{"compound": "Al(CH₃CH(CH₂)CH₃)2I* on D0₂₃-ZrAl₃(110) (Al-terminated)", "method": "optB88-vdW//rev-vdW-DF2", "remark": "the same calculation in rev-vdW-DF2 missed its lab check on binding energies; some starts fell apart, so it may be short-lived", "Gibbs free energy change on adsorption (harmonic) at 200 °C and 10 Pa [eV]": -0.17, "Gibbs free energy change on adsorption (harmonic) at 300 °C and 10 Pa [eV]": 0.13, "Gibbs free energy change on adsorption (harmonic) at 400 °C and 10 Pa [eV]": 0.43}